First-principles data

* a-InGaZnO₄, O atom (bonded to 1 In, 1 Ga and 2 Zn; to 1 In, 2 Ga and 1 Zn without the defect; 3.52 Å from the defect) at an O vacancy holding two H (charge +2; as one H on metal and a hydroxyl; the missing O was bonded to 2 In and 1 Zn; nearest metals In at 2.0 Å, In at 2.3 Å, Zn at 2.7 Å, Ga at 3.4 Å and Ga at 3.6 Å): LAK on r2SCAN geometries (remark: such values missed their lab check; a learned potential made the glass; the structure isn't a minimum in HSE06) C_Q(¹⁷O) -2.58 MHz
* adsorbed SiH₃(OH) on bare Cu(111), non-dissociative adsorption, θ = 1.14 nm⁻²: r2SCAN+rVV10 (remark: this method missed its lab check; at best metastable, as a reacted form is lower in r2SCAN+rVV10) E_slab+ads − E_slab − E_ads,free -0.77 eV
* amorphous In-Ga-Zn oxide (In:Ga:Zn = 4:2:3), O atom (bonded to 1 In and 2 Ga; 3.28 Å from the defect) at interstitial H (charge -1; as a hydroxyl; nearest metals Zn at 2.5 Å, Zn at 2.5 Å, In at 2.6 Å, In at 2.9 Å and In at 3.0 Å): DFT (r2SCAN) (remark: such values missed their lab check; a learned potential made the glass; it may ionize in a larger cell; metals trap two of the electrons, and in HSE06 such forms are almost never as stable as charge +1) C_Q(¹⁷O) 4.93 MHz, EFG asymmetry parameter η 0.13
* freestanding (100)-oriented antipolar Pbca ZrO₂ thin film with a thickness of 6 cation layers, both surfaces with 1 × (2 F in place of one O) per 27 Å² cell each, indexed to a 10.1 Å × 5.3 Å × 5.1 Å cell: r2SCAN+rVV10 (remark: not checked against measurements) γ_surf (mean of both faces, relative to the crystal and free HF and H2O at 0 K) 0.53 J/m^2, E_rel w.r.t. bulk monoclinic P21/c, HF(g) and H₂O(g) at 0 K 167.2 meV per cation, bulk energy of the parent phase with respect to monoclinic P21/c bulk 21.0 meV per cation, oxygen-to-fluorine substitution energy of the bare film per O replaced by 2 F (reactant HF, byproduct H₂O, negative if favorable) -2.661 eV, vacuum-level difference ΔE_vac between the two sides (absolute value) 0.00 eV, Δ(E_vac − E_VBM) relative to the bare film (bulk VBM, mean of the two faces) 1.23 eV
* CH₃CH(CH₃)NC(CH₃)NC(CH₃)CH₃ on Ni-terminated δ-Ni₂Si(100), axes b < a < c: r2SCAN+rVV10//rev-vdW-DF2 (remark: the same calculation in rev-vdW-DF2 missed its lab check) chemisorption or physisorption energy (negative if bound) -2.80 eV, formation energy (gas-phase references: CH₄, NH₃, H₂) 6.14 eV
* an adlayer of SiH3 on Ru(0001), 1.02 nm² cell: RPBE//rev-vdW-DF2 (remark: at best metastable in rev-vdW-DF2) mean formation energy per adsorbate at 2.0 per nm², against SiH₄(g) and H₂(g) -1.93 eV, mean formation energy per adsorbate at 2.9 per nm², against SiH₄(g) and H₂(g) -1.83 eV, mean formation energy per adsorbate at 3.9 per nm², against SiH₄(g) and H₂(g) -1.76 eV, mean formation energy per adsorbate at 4.9 per nm², against SiH₄(g) and H₂(g) -1.68 eV
* water attack on cluster-modeled SiCN (Si(NH₂)₃-N(CH₃)₂) with Si-N bond rupture in aqueous solution, pure water, 3 explicit water molecules added, via the associative pathway: ωB97M-V/SMD//B3LYP-D4 (remark: this method missed its lab check; ωB97M-V's Si-N barriers are far below those from measured etch rates) ΔG‡ at 25 °C (maximum rise in G from the reactants or any prior minimum) 52.5 kJ/mol, log₁₀(k_TST/s⁻¹) per bond (pure H₂O, 25 °C) 3.6
* WCl5 adsorbed on W(110): r2SCAN+rVV10//rev-vdW-DF2 (remark: the same calculation in rev-vdW-DF2 missed its lab check on binding energies; some starts fell apart, so it may be short-lived) harmonic free energy of adsorption at 10 Pa and 200 °C -4.69 eV, harmonic free energy of adsorption at 10 Pa and 300 °C -4.41 eV, harmonic free energy of adsorption at 10 Pa and 400 °C -4.12 eV
* hydroxylated (1̄11) face of monoclinic-phase HfO₂ with singly coordinated OH at 2.3 nm⁻² and bridging OH at 2.3 nm⁻², band of the skeletal bend at C bonded to C and two O (mixed with the skeletal bend at Hf bonded to seven O; symmetric C-F stretch of CF bonded to C and two F; the higher in wavenumber of 2 such; one mode per cell) at the reacting site after the step OH* + CF3COOH → O2CCF3* + H2O, slab model with a cell area of 1.3 nm²: r2SCAN+rVV10 (remark: the product may have lower forms) relative contribution of the named vibration to the band 42 %
* amorphous In-Ga-Zn oxide (In:Ga:Zn = 3:1:1), H atom (neighbours In at 1.80 Å (which has 5 O), In at 2.17 Å (5 O); nearest O at 2.46 and 2.72 Å) at interstitial H (charge -1; as H on metal; nearest metals In at 1.8 Å, In at 2.2 Å, Ga at 2.9 Å, In at 3.0 Å and Zn at 3.7 Å): LAK on r2SCAN geometries (remark: such values missed their lab check, which had only other elements; a learned potential made the glass; usually not the lowest form at this charge; includes a lasting rearrangement of the glass) C_Q(²H) 0.045 MHz, EFG asymmetry parameter η 0.37
* diamond cubic Si (space group Fd-3m), V on Si's site, charge -1, 2 unpaired electrons, no free-carrier scattering: PBEsol (partly with r2SCAN force constants) + T-matrix and Boltzmann transport (remark: the same calculation in r2SCAN missed its lab check on dopants that give free carriers; leaves out scattering by the defect's spin or reorientation; from a small supercell, whose images affect the defect strongly) lattice thermal conductivity (LTC) with 1 × 10^17 defects/cm^3 at T = 300 K 131 W/mK, 300 K lattice thermal conductivity at a defect density of 1E18 cm-3 128 W/mK, lattice heat conductivity for 1 × 10¹⁹ defects per cubic centimeter at 300 K 110 W/mK, lattice thermal conductivity κ_L (300 K, 1e20 defects/cm³) 67.7 W/mK, phonon thermal conductivity at 300 K and a defect density of 1 × 10²¹ cm⁻³ 27.1 W/mK
* H interstitial in amorphous In-Ga-O (In:Ga = 2:1), electron chemical potential at the CBM, ½H₂ as the reservoir: hybrid DFT (HSE06) (remark: a learned potential made the glass; not checked against measurements) standard deviation of the formation energy over sites, charge state +1 0.23 eV, standard deviation of the formation energy over sites in charge state -1 (only hydride configurations counted for charge -1) 0.31 eV
* adsorbed silicon atom on the Si-terminated surface of (101̄0)-oriented C40 TaSi₂, most stable of the surface-atom displacements tried in the original surface cell: RPBE (remark: not checked against measurements; its lowest form is Si vacancy plus 2 × Si adatom; this form of the face wouldn't be stable in equilibrium) 300 °C effective formation energy referred to the bulk crystal at stoichiometry -0.27 eV
* dissociative electron attachment to gas-phase CF₃CF₂CH₃ forming CF₃⁻ and CH₃CF₂, parent molecule: 1,1,1,2,2-pentafluoropropane: r2SCAN-D4//ωB97X-D3(BJ) (remark: not checked against measurements) thermochemical onset at 0 K 2.22 eV
* interstitial O in amorphous In-Ga-Zn oxide (In:Ga:Zn = 2:1:1), at a site where it rests at charge 0 as a peroxide ion, with O bonded to In at 2.18 Å, Ga at 2.19 Å, In at 2.24 Å, and O bonded to In at 2.11 Å: HSE06 (relaxed in HSE06) (remark: a learned potential made the glass; not checked against measurements, and a related check on crystals missed; the RPA puts such levels lower in energy; one site in one model) E_CBM - E(0/-2) 0.83 eV
* an adlayer of atomic Br on Si-terminated hexagonal MoSi2(10-11), 1.07 nm² cell: rev-vdW-DF2 (remark: the surface itself rearranges) Φ at 1.9 adsorbates per nm² 4.76 eV, average QTAIM (Bader) charge per adsorbate at 1.9 nm⁻² -0.57 e, Φ at 5.6 adsorbates per nm² 5.29 eV, average QTAIM (Bader) charge per adsorbate at 5.6 nm⁻² -0.56 e, Φ at 6.6 adsorbates per nm² 5.38 eV, average QTAIM (Bader) charge per adsorbate at 6.6 nm⁻² -0.56 e
* uncovered (111) face of iridium, C atom (in C6H18N3Si; bonded to 3 H and N; C-N 1.48 Å; one of 5 alike) of reacted SiH(NMe2)3 (split into C6H18N3Si (on Ir) and H (on Ir)), surface concentration Γ = 0.98 nm⁻²: r2SCAN ΔSCF on r2SCAN+rVV10 geometries (remark: not checked against measurements; other products may be lower) shift in carbon 1s binding energy from that of carbon bonded to 3 H and N in tris(dimethylamino)silane vapour, on adding the work function of the surface without the adsorbate -0.18 eV, initial-state part of the C 1s shift (relative to C bonded to 3 H and N in gaseous SiH(NMe2)3, after adding the adsorbate-free surface's work function) 2.06 eV, final-state (screening) part of the C 1s shift (relative to C bonded to 3 H and N in gaseous SiH(NMe2)3, after adding the adsorbate-free surface's work function) -2.24 eV
* surface step SiCl₃OC(CH₃)(CHC(CH₃)(O))* → SiCl₂OC(CH₃)(CHC(CH₃)(O))* + Cl* on the Si-terminated CoSi₂(111) surface: RPBE//rev-vdW-DF2 E_TS relative to the gas-phase reactant 1.88 eV
* amorphous oxide with a metal composition of In:Ga:Zn = 5:1:6, Zn atom (bonded to 5 O; to 4 O without the defect; 2.95 Å from the defect) at an O vacancy holding one H (charge +1; as H on metal; the missing O was bonded to 2 In and 2 Zn; nearest metals Zn at 2.0 Å, In at 2.3 Å, Zn at 2.4 Å, In at 2.5 Å and Zn at 2.9 Å): DFT (r2SCAN) (remark: such values missed their lab check; a learned potential made the glass) ⁶⁷Zn NQCC (C_Q) 15.1 MHz, EFG asymmetry parameter η 0.37
* gaseous TiEtCl, name: chloro(ethyl)titanium: PBE0-D3(BJ)//ωB97X-D3(BJ) (remark: not checked against measurements; not a one-electron transition, so may not be a spectrum's first strong band) VIE 7.08 eV
* P-O cleavage in PO(OH)₂-OSi(OH)₃ (cluster model of PSG, etchant: OH⁻, solvent: water), explicit solvation by 3 extra waters, 1 molar etchant, direct channel, not via an adduct: LC-ωPBE-D3(BJ)/SMD//B3LYP-D4 (remark: this method missed its lab check; the change with temperature is unreliable) log10(k_Eyring/s⁻¹) per bond at 80 °C with 1 mol/L etchant -7.5
* Ti(CH₃)Cl₃* → TiCl₃* + CH₃* on the Si-terminated C49-TiSi₂(021) surface (a < c < b): rev-vdW-DF2 (remark: this method missed its lab check; DFT didn't follow the whole path) activation barrier relative to the adsorbed reactant 0.43 eV, E_TS relative to the gas-phase reactant -0.02 eV
* gaseous WSF, name: fluorosulfidotungsten: r2SCAN-D4//ωB97X-D3(BJ) (remark: the doublet is spin-contaminated, so the true gap may differ much) E_el(doublet) − E_el(quartet) 0.38 eV
* Al₀.₂₅Ga₀.₇₅N(0001) with an overlayer of Al₂O₃, Al atom (bonded to 4 N at 1.89 to 1.93 Å; 1.7 Å into the Al0.25Ga0.75N from the interface at the N face (000-1) of Al0.25Ga0.75N) in a stack: hybrid DFT (HSE06) (remark: one small model of the interface; the glass has partly ordered) ground-state intrinsic atomic orbital charge q_IAO of Al 1.08 e